First-principles data

tetragonal ZrTi$_{2}$V$_{2}$N$_{5}$(110) in I4/mmm, thickness t = 8.5 Å by HSE06 (remark: doubtful: it includes the strain energy of another functional's geometry) → surface energy per unit area 1.10 J m⁻²
rhombohedral BaMoO$_{3}$ in R-3m by HSE06 → maximum local spin moment 1.181 μB
Ga3Al3As2Sb4 in Pm, neutral Al vacancy (site 3 of 3), 24-atom cell by r2SCAN → average outward displacement of the defect's nearest neighbors -0.194 Å, maximum host-atom displacement 0.279 Å
PtNiCo2B4 in Cm, monoclinic by PET-OMat-S (machine-learned potential) (remark: doubtful: the cell and its end members may not have kept one structure) → enthalpy of mixing ΔH$_{mix}$ from the C2/m end members CoNiB$_{2}$ and CoPtB$_{2}$ 11.02 meV per atom
tetragonal Co$_{5}$Ga$_{4}$Al(101) in P4/mmm, thickness t = 8.3 Å by PBEsol → DOS within ~0.2 eV of E$_{F}$ 0.724 states/eV per atom, DOS spin polarization near E$_{F}$ -21.40 %, maximum local spin moment 1.327 μB
trigonal Fe$_{2}$Co in P-3m1 by PBEsol → DOS within ~0.4 eV of E$_{F}$ 0.827 states/eV per atom, DOS spin polarization near E$_{F}$ -34.32 %, maximum local spin moment 2.574 μB
monoclinic SnSi$_{7}$ in P2$_{1}$/m, Al-on-Sn substitution ($\mathrm{Al_{Sn}}$), dopant: Al, 25% by rev-vdW-DF2 → DOS within ~0.4 eV of E$_{F}$ 0.087 states/eV per atom
trigonal Pt$_{3}$ZrTeSe$_{7}$ in P3m1, Br-on-Se substitution ($\mathrm{Br_{Se}}$) (site 7 of 7), 1-in-21 replacement by PET-MAD-S 1.6 (machine-learned potential) (remark: doubtful: it includes the strain energy of another functional's geometry) → substitution energy E$_{sub}$ 0.43 eV
cubic BaCaZnIn(110) in F-43m, thickness t = 5.5 Å by r2SCAN → DOS within ~0.2 eV of E$_{F}$ 0.914 states/eV per atom
Nb8Mn in I4/mmm, (100) surface, 4.8 Å film by optB88-vdW → vacuum work function 3.31 eV
orthorhombic GaAl$_{4}$Se$_{7}$ in Pmn2$_{1}$, neutral Al-on-Se antisite defect ($\mathrm{Al_{Se}}$) (site 1 of 4), relative to the pure elements, supercell of 24 atoms by r2SCAN+SOC (remark: doubtful: it includes the strain energy of another functional's geometry) → formation enthalpy 1.89 eV
Ni3Al in Pmmn, (100) surface, 8.1 Å film by LDA → vacuum work function 5.10 eV
monoclinic W$_{6}$Mo in C2/m by PET-OMAD-S (machine-learned potential) → formation enthalpy 0.00 eV/atom
post-perovskite MgGeO$_{3}$, Au-on-Mg substitution ($\mathrm{Au_{Mg}}$), 1-in-6 replacement by r2SCAN → net μ$_{spin}$ per cell 1 μB, maximum local spin moment 0.526 μB
cubic Mg$_{4}$Bi$_{3}$ in I-43d, neutral vacant Mg site ($\mathrm{Va_{Mg}}$), 28-atom simulation cell by HSE06 → DOS within ~0.4 eV of E$_{F}$ 0.508 states/eV per atom
Ti3Ir2Zn3 in P-62m, neutral Ir-on-Ti antisite, 24-atom cell by r2SCAN+SOC → DOS within ~0.4 eV of E$_{F}$ 0.531 states/eV per atom
BiHfSr2O6 in P2_1/c, monoclinic by WC (remark: doubtful: it includes the strain energy of another functional's geometry) → formation enthalpy -2.69 eV/atom
CaTi2O4-type MgAl$_{2}$O$_{4}$, Pd-on-Al substitution ($\mathrm{Pd_{Al}}$), 1-in-12 replacement by r2SCAN → net μ$_{spin}$ per cell 1 μB, maximum local spin moment 0.601 μB
triclinic FePdNi$_{3}$(100) in P-1, thickness t = 8.2 Å by r2SCAN → vacuum work function 4.55 eV
orthorhombic IrRh$_{3}$(110) in Pmmm, thickness t = 6.6 Å by SevenNet-0 (machine-learned potential) → surface energy per unit area 1.93 J m⁻²
CdSc2In in C2/m by r2SCAN → V/N 22.1 Å^3/atom
hexagonal Zr$_{3}$Ru$_{3}$Ge$_{2}$Si in P-62m by MACE-MPA-0 (machine-learned potential) → V/N 16.4 Å^3/atom
monoclinic In$_{3}$Al$_{4}$As$_{7}$ in Cm by r2SCAN → unit-cell edge length a 7.172 Å, b lattice parameter 4.141 Å, c lattice constant 23.84 Å
tetragonal La$_{2}$YGaN in P4/mmm by r2SCAN → DOS within ~0.4 eV of E$_{F}$ 0.469 states/eV per atom